reaction HI* + Cl* → HCl* + I* on Mo(110) by harmonic transition-state theory on rev-vdW-DF2 (remark: this method missed its lab check on barriers) => base-10 logarithm of the per-site forward rate constant in s⁻¹ at 200 °C and unit coverages 10.9, base-10 logarithm of the per-site forward rate constant in s⁻¹ at 300 °C and unit coverages 11.2, base-10 logarithm of the per-site forward rate constant in s⁻¹ at 400 °C and unit coverages 11.5, common logarithm of the rate constant of the back reaction in s⁻¹ per site, at 300 °C and unit coverages 10.6
reaction Al(dmap)* → Al* + dmap* on Al/Ni-terminated NiAl(110), dmap: 1-dimethylamino-2-propoxide by rev-vdW-DF2 (remark: this method puts whole depositions too far uphill) => reaction energy E_rxn, non-interacting separate adsorbates 1.22 eV
α-Al2O3 [R-3c], interstitial Rh, net spin 2 μB at charge +1 and 1 μB at charge 0 by HSE06 hybrid DFT (remark: such values missed their lab check) => photoluminescence linewidth at 0 K for recombination of a valence-band hole with the defect in charge state 0 0.65 eV
wurtzite AlN containing 4.17 at.% indium relative to total cations, stress-free, one quasi-random Al46In2N48 cell, lowest unconstrained path found for polarization reversal in 48 formula units by r²SCAN+rVV10 (remark: not checked against measurements) => barrier height for polarization switching 89.5 meV per formula unit
YReB4 [Pbam], r2SCAN structure, axes c < a < b by r²SCAN + spin-orbit coupling + Boltzmann transport with a constant relaxation time (remark: the same calculation in r2SCAN missed its lab check on Hall coefficients for a constant mean free path; the mean Hall coefficient's sign depends on the scattering that is assumed) => ordinary Hall effect (OHE) coefficient in a weak a-axis magnetic field at 295 K (negative for electrons) 5.18 ×10⁻¹⁰ m³/C, ordinary R_H at 295 K (H ∥ b, low-field limit, negative if electron-like) 4.98 ×10⁻¹⁰ m³/C, ordinary part of the weak-field Hall coefficient at 295 K for H//c (R_H < 0 if electron-like) 3.08 ×10⁻¹⁰ m³/C, orientationally averaged weak-field ordinary Hall coefficient at 295 K 4.41 ×10⁻¹⁰ m³/C
clean Si0.75Ge0.25(001)-2×1, band of the symmetric Si-H stretch of SiH2 bonded to Si (one mode per cell) at the reacting site after the step Si2H6(g) → Si2H5* + H* (at the two atoms of one dimer (bare Si and bare Si)), 2.4 nm² cell by DFT (PBEsol) (remark: the product may have lower forms) => average length of the bonds undergoing the stretching vibration 1.504 Å
silicon-rich hydrogenated amorphous silicon nitride (SiN:H) with 13% H (modelled as Si52N56H16), one H2O molecule, at one cell's lowest site, centred 2.16 Å from the nearest atom of the undisturbed glass, closest contact H to N 1.86 Å, at rest by r²SCAN+rVV10 (remark: the glass is a bond-switching model; for the intact gas, which may also react with the glass) => rigid-host harmonic frequency ω of guest mode 7 (in descending order of frequency) 230 cm-1, rigid-host harmonic frequency ω of guest mode 8 (in descending order of frequency) 160 cm-1, rigid-host harmonic frequency ω of guest mode 9 (in descending order of frequency) 140 cm-1
C16 Al2Cu, Co replacing Al by DFT (PBEsol) (remark: not checked against measurements) => V_rel -8.6 Å³, solute local moment 0.0 Bohr magnetons, difference in total spin moment between the defective and perfect supercells, M(defect) − M(perfect) 0.0 Bohr magnetons, biaxial strain coefficient of the formation energy, (001) plane, tensile strain positive 16 meV/%, strain coefficient of the formation energy for uniaxial stress along [100], tension positive 5 meV/%
oxygen vacancy (V_O) in amorphous gallium zinc oxide with Ga:Zn = 1:5, 150-atom sample no. 6, Fermi level at the conduction band minimum, against ½O2 by DD-PBE0 (remark: a learned potential made the glass; not checked against measurements; corrected for the glass's own relaxation) => E_f at the most stable site (q = +2) 3.53 eV
aluminum nitride AlN, defect pair of a vacant Al site and Mg replacing Al, in its lowest form at each charge by HSE06 hybrid DFT (remark: the spin is unsure; not checked against measurements) => lowest principal value of the force dipole tensor at defect charge q = -1, Fermi level at the top of the valence band (positive when it dilates the crystal) 4.5 eV, elastic dipole tensor, middle principal component, q = -1, E_F at VBM, positive if the defect expands the lattice 16.3 eV, elastic dipole tensor, max. principal value (q = -1, E_F at VBM, > 0 for expansion) 16.7 eV
the third transition state in the aqueous cleavage of the Si-Si bond of SiH2(OH)-Si(GeH3)3 (a cluster model of SiGe) by HF2⁻, 3 further explicit waters, etchant at 1 mol/L, associative path; at this point: H transfer by B3LYP-D4/C-PCM => distance between the central Si and the leaving Si 4.347 Å, magnitude of the imaginary vibrational frequency 815 cm-1
the reaction AlHBr2* → AlHBr* + Br* on Al-terminated γ-TiAl(110) by harmonic transition-state theory on optB88-vdW//rev-vdW-DF2 (remark: the same calculation in rev-vdW-DF2 missed its lab check on barriers) => base-10 logarithm of the forward reaction rate constant in s⁻¹ at 200 °C 9.3, base-10 logarithm of the forward reaction rate constant in s⁻¹ at 300 °C 9.8, base-10 logarithm of the forward reaction rate constant in s⁻¹ at 400 °C 10.2, common logarithm of the rate constant of the back reaction in s⁻¹ per site, at 300 °C and unit coverages 11.8, base-10 logarithm of the reactive sticking coefficient at 300 °C 0.0